First-principles data

r2SCAN ΔSCF on r2SCAN+rVV10 geometries run on dehydrated a-SiO2 (strained, exposed Si sites, 1.4 free OH nm⁻²), O atom (in C5H7O2; bonded to C, and to Si of the surface; O-C 1.27 Å, O-surface Si 1.92 Å) of reacted acetylacetone (enol) (split into C5H7O2 (on Si) and H (on O)), adsorbed at an areal density of 0.69/nm² (remark: its lab check passed, but had no case like this; one small patch, and a learned potential made the glass; the surface is metastable, as it has a lower form; other products may be lower) finished: BE(O 1s) relative to E_vac of the surface prior to adsorption (single-line experimental calibration) = 538.46 eV, O 1s CLS relative to the substrate component = 0.29 eV, initial-state contribution to the substrate-referenced oxygen 1s binding-energy shift = 0.94 eV, relaxation contribution to the O 1s chemical shift with respect to the substrate peak = -0.65 eV
HSE06 hybrid DFT run on F on O's site in amorphous In-Zn oxide (In:Zn = 1:1), at an O site originally bonded to In at 2.10 Å, In at 2.14 Å, In at 2.17 Å, In at 2.18 Å (remark: a learned potential made the glass; not checked against measurements; one site in one model) finished: charge-state transition level (1-/1+) under the CBM = -1.24 eV
HSE06 on r2SCAN geometries run on amorphous Ga2O3, Ga atom (bonded to 4 O; 2.65 Å from the defect) at an O vacancy holding one H (charge -1; as H on metal; the missing O was bonded to 3 Ga; nearest metals Ga at 1.6 Å, Ga at 1.6 Å, Ga at 2.1 Å, Ga at 3.3 Å and Ga at 3.4 Å) (remark: such values missed their lab check; a learned potential made the glass; metals trap two of the electrons, and in HSE06 such forms are almost never as stable as charge +1) finished: gallium-71 quadrupolar coupling C_Q = -13.0 MHz
r2SCAN with half a core hole run on amorphous multicomponent oxide with In, Ga and Zn cations in a mole ratio of 2:1:1, O atom (neighbours Zn at 2.00 Å (which has 4 O), Zn at 2.05 Å (4 O), In at 2.06 Å (5 O), Zn at 2.11 Å (4 O)), sample 3, generated by quenching, no defect introduced, smeared by 1 eV, energy axis anchored to the peak position measured for ZnO (remark: such values missed their lab check; a learned potential made the glass) finished: onset energy of the oxygen K-edge NEXAFS spectrum at the 0.25 Mb level = 531.33 eV, normalized first moment of the O K-edge XAS spectrum over 528–548 eV = 538.40 eV, energy of the sole O K-edge XANES peak = 535.1 eV
LAK ΔSCF on r2SCAN geometries run on amorphous In-Ga-Zn oxide (In:Ga:Zn = 4:1:1), Ga atom (with a share of the trapped electrons; neighbours O at 1.84, 1.89 and 1.97 Å; nearest metal In at 2.71 Å; 2.24 Å from the defect) at an O vacancy holding one H (charge -1; as H on metal; the missing O was bonded to 2 In and 2 Ga; nearest metals Ga at 1.8 Å, Ga at 2.2 Å, In at 2.3 Å, In at 2.3 Å and Ga at 3.4 Å) (remark: not checked against measurements; a learned potential made the glass; the structure isn't a minimum in HSE06; it may ionize in a larger cell; metals trap two of the electrons, and in HSE06 such forms are almost never as stable as charge +1; without the cell's charged background, about 0.2 eV higher per unit of positive charge) finished: Ga 2p core-level binding energy shift relative to the Ga average in the defect-free film = -0.08 eV
PBEsol ΔSCF on r2SCAN+rVV10 geometries run on Si-face 4H-SiC(0001) with 1 ML of H in on-top sites, O atom (in H3O4Ru; bonded to H and Ru, and to Si of the surface; O-Ru 2.25 Å, O-surface Si 1.70 Å) of reacted RuO4 (split into ORu (on C and Si) and 3 × OH (with H from the slab, on Si)), adsorbed at an areal density of 1.02/nm² (remark: not checked against measurements; other products may be lower) finished: O 1s BE shift (reference: O attached to Ru in RuO4 vapor) = -1.41 eV
HSE06 hybrid DFT run on c-indium oxide, N substitutional on O (NO), charge 0, spin 1/2, about C1 symmetry, nucleus: In with 5 O at 2.14 to 2.27 Å and 1 N at 2.18 Å, 2.18 Å from the atom with the most spin (remark: the isotropic part lacks core polarization) finished: A(¹¹⁵In) principal value (smallest in magnitude) = -156 MHz, principal ¹¹⁵In hyperfine coupling constant of intermediate magnitude = -159 MHz, principal ¹¹⁵In hyperfine coupling constant of largest magnitude = -168 MHz
transition-state theory on CCSD(T)//PBE0-D3(BJ) run on gas-phase reaction GaEt3 + HF → GaEt2F + C2H6 (remark: not checked against measurements; the barrier from the reactants' complex may be much higher) finished: common logarithm of the pseudo-unimolecular rate constant in s⁻¹ at 200 °C with the co-reactant at 100 Pa = 0.6, common logarithm of the pseudo-unimolecular rate constant in s⁻¹ at 300 °C with the co-reactant at 100 Pa = 1.0, common logarithm of the pseudo-unimolecular rate constant in s⁻¹ at 400 °C with the co-reactant at 100 Pa = 1.3
r2SCAN+rVV10//rev-vdW-DF2 run on cyclo[CH(O)CH2CHCHCHCH]_ads → cyclo[CH(O)CHCHCHCHCH]_ads + H_ads at the rhodium (111) surface (remark: the same calculation in rev-vdW-DF2 missed its lab check; the saddle is mainly another motion than the bond's breaking; the slab's lower magnetic state isn't used) finished: forward barrier E_a,fwd, referenced to the adsorbed reactant = 0.44 eV
PBEsol + transition-state theory with r2SCAN vibrations run on palladium monosilicide (space group Pnma), Pd self-interstitial (Pd_i) (remark: the same calculation in r2SCAN missed its lab check on diffusion in compounds) finished: base-10 logarithm of the c-axis defect diffusivity in cm²/s at 300 °C = -15.4
r2SCAN+rVV10 run on vacancy-compensated Co-doped Pca2₁ HfO2, Co on 9.38% of cation sites and vacancies on 4.69% of O sites, fully relaxed, one Hf29Co3O61 SQS, uniform switching through the tetragonal P4_2/nmc structure (remark: not checked against measurements) finished: ferroelectric switching barrier = 21.5 meV per formula unit, E_reversed − E_initial (dopants fixed in place) = 16.7 meV per formula unit, spontaneous polarization P_s (half the switched charge along c) = 42.3 μC/cm2
HSE06 on r2SCAN+rVV10 geometries run on o-ZrO2:Ce (Pca2₁, 6.25% of cations) with the dopants filling successive neighbouring cation planes stacked along [010], fully relaxed Zr30Ce2O64 supercell (remark: not checked against measurements) finished: calculated band-gap energy (counting any defect levels) = 4.0 eV